Calculated properties

According to r²SCAN, substitutional Mg on Si sites at the (131) twin boundary in C54 TiSi$_2$ (solute loading 2.74 atoms nm⁻², a the shortest axis, c the longest) has a smallest distance between an magnesium atom and any silicon atom of 2.57 Å, a smallest distance between an magnesium atom and any titanium atom of 2.79 Å, a net atomic charge of the Mg solute from Bader analysis of 1.57 e and a GB expansion along the plane normal, referenced to the clean GB of 0.18 Å.